{"formula": "m-ZrO2", "case": "pair made of a substitutional Si impurity at the Zr site and a substitutional Y impurity at the Zr site, charge 0, spin 1/2, about C1 symmetry, nucleus: Zr with 7 O at 2.05 to 2.31 Å, 2.12 Å from the atom with the most spin", "xc": "DD-PBE0 on HSE06 geometries", "remark": "a lower, rearranged state exists; the isotropic part is numerically unsure by about 3 MHz; the isotropic part lacks core polarization", "a_iso(⁹¹Zr) [MHz]": 19.6}